Simulation summary

amorphous In-Zn oxide (In:Zn = 1:3), Zn atom (bonded to 5 O at 2.00 to 2.16 Å), defect-free, quenched sample 2 by LAK on r2SCAN geometries (remark: such values missed their lab check; a learned potential made the glass) => C_Q(⁶⁷Zn) 19.1 MHz
a parallel bilayer of WSe2 in AbA AbA stacking, under a vertical pressure of 4 GPa, sites lettered from the bottom, anions in capitals by rev-vdW-DF2 (remark: not checked against measurements; sensitive to the choice of valence shells) => generalised stacking-fault enthalpy measured from the AbA BcB registry 210.35 meV per unit cell, interlayer distance between facing atomic planes 3.418 Å
platinum (No. 225), unsupported 1.76-nm-thick nanosheet with (100) faces, made, 9-atomic-layer-thick film by DFT (PBEsol) (remark: not checked against measurements) => energy per atom relative to the bulk crystal at 0 K 0.240 eV per atom, energy relative to bulk, normalised to the nominal surface area (T = 0 K) 2.26 J/m2
the gas-phase reaction CuCl(OH2) → CuCl + H2O by a collision-limit estimate on PBE0-D3(BJ) (remark: not checked against measurements) => maximum possible log10 k∞ at 200 °C, k∞ in s⁻¹ 4.1, maximum possible log10 k∞ at 300 °C, k∞ in s⁻¹ 6.2, maximum possible log10 k∞ at 400 °C, k∞ in s⁻¹ 7.7